First-principles data

[PET-MAD-S 1.6 (machine-learned potential)] AlGa₃N₄ (P-43m, No. 215): Tr(κL)/3 at 300 K = 125.3 W m⁻¹ K⁻¹, Tr(κL)/3 at 300 K with zero isotopic mass variance = 139.1 W m⁻¹ K⁻¹
[r²SCAN] Na2CaO2 (P-3m1): Tr(κL)/3 at 300 K = 7.114 W m⁻¹ K⁻¹, lattice thermal conductivity perpendicular to the c axis at 300 K = 7.719 W m⁻¹ K⁻¹, c-axis component of the lattice thermal conductivity tensor at 300 K = 5.904 W m⁻¹ K⁻¹, Tr(κL)/3 at 300 K with zero isotopic mass variance = 7.141 W m⁻¹ K⁻¹
[r²SCAN] Mg₄CdZnO₆ (P-3m1, No. 164), uniaxially strained by -0.8% along [0001] (remark: doubtful: the result may have an error that comes from the set-up or the analysis): Tr(κL)/3 at 300 K = 9.916 W m⁻¹ K⁻¹, c-axis component of the lattice thermal conductivity tensor at 300 K = 5.857 W m⁻¹ K⁻¹, Tr(κL)/3 at 300 K with zero isotopic mass variance = 10.26 W m⁻¹ K⁻¹
[PBEsol] zinc-blende GeC (F-43m): Tr(κL)/3 at 300 K = 258.9 W m⁻¹ K⁻¹, Tr(κL)/3 at 300 K with zero isotopic mass variance = 975.2 W m⁻¹ K⁻¹
[PET-OMat-S+D3(BJ) (machine-learned potential)] GaAl3As4 (P-43m), +3% biaxial strain in the (001) plane: Tr(κL)/3 at 300 K = 36.99 W m⁻¹ K⁻¹, lattice thermal conductivity perpendicular to the c axis at 300 K = 37.58 W m⁻¹ K⁻¹, c-axis component of the lattice thermal conductivity tensor at 300 K = 35.81 W m⁻¹ K⁻¹, Tr(κL)/3 at 300 K with zero isotopic mass variance = 37.41 W m⁻¹ K⁻¹
[r²SCAN] Mg3ZnO4 (P-6m2), +3% uniaxial strain along [11-20]: Tr(κL)/3 at 300 K = 29.52 W m⁻¹ K⁻¹, lattice thermal conductivity perpendicular to the c axis at 300 K = 28.07 W m⁻¹ K⁻¹, c-axis component of the lattice thermal conductivity tensor at 300 K = 32.42 W m⁻¹ K⁻¹, Tr(κL)/3 at 300 K with zero isotopic mass variance = 30.68 W m⁻¹ K⁻¹
[r²SCAN] Mg₅ZnO₆ (P2/m, No. 10): Tr(κL)/3 at 300 K = 17.72 W m⁻¹ K⁻¹, Tr(κL)/3 at 300 K with zero isotopic mass variance = 18.64 W m⁻¹ K⁻¹
[PET-MAD-S 1.6+D3(BJ) (machine-learned potential)] Zn₂SSe (Pmm2, No. 25): Tr(κL)/3 at 300 K = 15.51 W m⁻¹ K⁻¹, Tr(κL)/3 at 300 K with zero isotopic mass variance = 16.20 W m⁻¹ K⁻¹